crystal; symmetry; theory; energy of formation [eV per atom]
Ca₂Ag₅Ga₅; Pmmm; DFT (r2SCAN); -0.26
BaCuGe₂; R3̄m; DFT (r2SCAN); -0.37
LiLu₂Se₃; Immm; DFT (r2SCAN); -1.87
Sc₆SnP₂Se₃; C2/m; DFT (r2SCAN); -1.61
CsTaN₂; I4̄2d; DFT (r2SCAN); -1.13
Sr₂NiHfO₆; Fm3̄m; r2SCAN+U; -2.74
SrPd₂P₃; P2₁/c; DFT (r2SCAN); -0.80
C₂₇H₁₈Br₂; C2; r2SCAN+rVV10; 0.07